Compound, Space group, Theory, Result
Ce3Ga2, P42/mnm, DFT (PBE), crystallographic density Dx 7.35 g/cm³; energy above the convex hull of competing phases 47 meV atom⁻¹; cohesive energy Ec 4.04 eV/atom; D(EF) 2.75 per eV per atom
rhombohedral Lu2PbSrO6, "R3, #146", DFT (r2SCAN), calculated Eg^dir 2.05 eV